Simulation summary

When gaseous WFCl (name: chlorofluorotungsten) is calculated with ωB97M-V//ωB97X-D3(BJ) (remark: a ground state's spin is unsure), the W 6s character of the orbital vacated on vertical ionization is 60 %, the W 5d character of the orbital vacated on vertical ionization is 38 % and the √⟨r²⟩ of the orbital emptied upon vertical ionization is 1.6 Å.